First-principles data

Within CCSD(T)//ωB97X-D3(BJ), the EI fragmentation GeCl2(CO) + e⁻ → [CO]⁺ + GeCl2 + 2e⁻ (gas phase) (remark: not checked against measurements) is found to have a thermodynamic threshold (T = 0 K) of 14.09 eV.
the gas-phase ion-pair formation e⁻ + (SiMe2O)3 → C6H17O3Si3⁺ (SMILES [CH2][Si]1(C)O[Si](C)(C)O[Si](C)(C)O1) (rearranged) + H⁻ + e⁻ (parent molecule: hexamethylcyclotrisiloxane) was studied in PBE0-D3(BJ)//ωB97X-D3(BJ) (remark: not checked against measurements), where its thermodynamic threshold (T = 0 K) equals 9.71 eV.
an isolated pair of neutral V and Nb atoms (lowest electronic state found, classical scattering by the repulsive part of the potential, by centre-of-mass energy) was studied in scalar-relativistic CCSD(T) (remark: not checked against measurements), where its diffusion cross section at 100 eV equals 3.58 Å².
the isolated neutral B–Ni diatomic system (lowest-energy spin-unrestricted solution found) was studied in scalar-relativistic MP2 (remark: unlike r2SCAN's), where its 2M_S at R = 0.25 Å equals 1.
A surface Ru atom (bonded to 9 Ru, and to O of the adsorbate; 0.1 Å above the adsorbate-free surface's top heavy atom; one of 3 alike) beside adsorbed atomic O on pristine ruthenium (0001) substrate (θ = 0.99 nm⁻²) was studied in r²SCAN on r²SCAN+rVV10 geometries, where its Bader charge on Ru in the ground state equals 0.21 e and its q_Bader(Ru) with the core hole (hole charge included) equals -0.09 e.
Within RPBE//r²SCAN+rVV10, the removal of one surface atom as TaCl(g) on cubic-phase TaN (100) surface, bare before adsorption, with 20.8 × 10¹⁴ Cl atoms/cm² adsorbed (in-plane supercell area: 0.77 nm2) (remark: not checked against measurements; a rebuilt layer, which a real surface needn't reach; an upper bound; r2SCAN+rVV10's magnetism here may be an artefact; the slab may be too thin; the starting surface has a lower form) is found to have an E_rem, lowest value among the sites found, any ligands sourced from the surface of 5.18 eV.
Within HISS, Al on Si's site in alpha-quartz SiO2 in P3221 (net spin 1 μB at charge 0 and 0 μB at charge -1) is found to have a generalised configuration coordinate offset ΔQ between the 0 and -1 charge states of 2.22 amu^½ Å and a maximum ionic displacement between the 0 and -1 charge states of 0.17 angstrom.
A C atom (in C10H9ClHf; bonded to H, 2 C and Hf, and to W of the surface; one of 2 alike) of reacted HfCp2Cl2 (split into C10H9ClHf (on W), H (on W) and Cl (on W)) on pristine tungsten (110) substrate (θ = 0.88 nm⁻²) was studied in r²SCAN+rVV10 (remark: other products may be lower), where its carbon–hydrogen bond length equals 1.12 angstrom, its C-C bond length (min) equals 1.42 angstrom, its largest bonded C–C distance equals 1.43 angstrom, its carbon–hafnium bond length equals 2.47 angstrom, its d(C–W_surf) equals 2.65 angstrom and its vertical position with respect to the top non-H surface atom prior to adsorption equals 2.8 angstrom.
Within r²SCAN ΔSCF on r²SCAN+rVV10 geometries, a surface Ga atom (bonded to 4 O, and to N of the adsorbate; 1.8 Å below the adsorbate-free surface's top heavy atom) beside intact adsorbed Ti(NMe2)4 on bare non-crystalline InGaZnO4 (θ = 0.86 nm⁻²) (remark: its lab check passed, but had no case like this; one small patch, and a learned potential made the glass; its calibration, in a metal, may not carry over; at best metastable, as a reacted form is lower) is found to have a Ga 2p3/2 core-level binding energy (CLBE, from the surface's pre-adsorption vacuum level, aligned to one measured peak) of 1122.76 eV.
Within r²SCAN, a Si dangling bond (backed by three Si, a centre of the Pb family) near the interface of Si(001)/Si2N2O interface (0.8 Å into the Si from interface 1, total charge 0, reaction: Si• + H2 → Si-H + H) (remark: one path at one site in one model; the released atom ends up bonded, not free; an end point may not be fully relaxed; the path dips below its start; the products have a lower arrangement; the same calculation in HSE06 missed its lab check) is found to have an energy of reaction (final minus initial state) of 0.24 eV.
outward diffusion of H at the Rh(100) surface (1.7 H atoms/nm², from its most stable site 2.15 to 4.3 Å deep to that up to 2.15 Å deep) was studied in r²SCAN+rVV10 on rescaled rev-vdW-DF2 geometries, where its Ea (overall, without ZPE) equals 0.46 eV.
The reaction N-H* + PH3 → N-PH2* + H2 on amorphous Si3N4, surface groups: 4.3 NH2/nm² + 4.3 NH/nm² (1.16 nm² supercell, gas pressure 10 Pa) was studied in transition-state theory on ωB97M-V//r²SCAN+rVV10 (remark: r2SCAN+rVV10 missed its lab check on sticking probabilities; its edge-sharing tetrahedra may be unusually reactive; one patch of a glass that a learned potential made; the slab has a lower form), where its log10 of the net turnover frequency in s⁻¹ at 150 °C, neglecting competing reactions equals -25.4, its log10 of the net turnover frequency in s⁻¹ at 250 °C, neglecting competing reactions equals -20.5, its log10 of the net turnover frequency in s⁻¹ at 350 °C, neglecting competing reactions equals -17.1 and its log10 of the net turnover frequency in s⁻¹ at 450 °C, neglecting competing reactions equals -14.7.
The C interstitial (C_i) in B31 NiSi (in the most stable geometry along its diffusion pathway) was studied in RPBE (remark: a rival form or path lies close; not checked against measurements), where its lowest principal value of the force dipole tensor (positive when it dilates the crystal) equals 2.7 eV, its intermediate eigenvalue of the elastic dipole tensor (positive for lattice expansion) equals 7.3 eV and its maximum eigenvalue of the elastic dipole tensor Pij (positive = expansive) equals 17.6 eV.
the aqueous cleavage of the Si-O bond of Si(OSiH3)F2-OSiH3 (a cluster model of SiO2) by HF (no further explicit waters, etchant at 1 mol/L, associative path) was studied in r²SCAN-D4/SMD//B3LYP-D4 (remark: this method missed its lab check), where its largest free energy barrier at 25 °C measured from the reactants or any preceding minimum equals 99.4 kJ/mol and its lg(k/s⁻¹) per bond from Eyring theory at 25 °C and c(etchant) = 1 mol/L equals -4.6.
Within r²SCAN+rVV10 on rescaled rev-vdW-DF2 geometries, Br occupying a single Si vacancy 1.4 Å below the MnP-type RhSi(011) surface with Si termination (axes chosen so that b < a < c) (remark: the same calculation in rev-vdW-DF2 missed its lab check on pure metals; metastable, as the impurity lies over 1 eV lower away from the site; reference state: a whole plane shifted sideways, so it may depend on the slab's size) is found to have an E_segr from a like site at 4.2 Å depth to this site (negative if exothermic) of -0.21 eV.
the homogeneous gas-phase silylation step MoO2F2 + Si2H6 → MoO2(SiH3)F + SiH3F was studied in transition-state theory with Eckart tunneling on ωB97M-V//ωB97X-D3(BJ) (remark: not checked against measurements), where its log10(k∞/k_coll) at 100 °C equals -23.2, its log10(k∞/k_coll) at 200 °C equals -19.4, its log10(k∞/k_coll) at 300 °C equals -16.9 and its log10(k∞/k_coll) at 400 °C equals -15.1.